Crystal; Space group; Functional; Result
wurtzite MgTe; P63mc; r²SCAN+rVV10, averaged at 300 K; avg. mh* 1.48 m₀
NaGe2H2(OH); R-3m; r²SCAN+rVV10, averaged at 300 K; avg. mh* 0.43 m₀
Sc2TeO6 (scandium tellurate); P-31m; a calculation of effective masses (r²SCAN on HSE06's structure, without spin-orbit coupling); "avg. mh* 1.41 m₀; m*_DOS,e 1.623 m₀; electron effective mass in the lightest direction 0.953 m₀; largest principal value of the conduction-band effective mass tensor 1.183 m₀; CB to CB+1 separation ΔE at the CBM k-point 2.26 eV; hole density-of-states effective mass 1.807 m₀"
monoclinic silver carbonate; -; a calculation of effective masses (r²SCAN on HSE06's structure, without spin-orbit coupling); "avg. mh* 1.30 m₀; m*_DOS,e 0.86 m₀; electron effective mass in the lightest direction 0.40 m₀; largest principal value of the conduction-band effective mass tensor 1.80 m₀; CB to CB+1 separation ΔE at the CBM k-point 1.98 eV; hole density-of-states effective mass 4.84 m₀"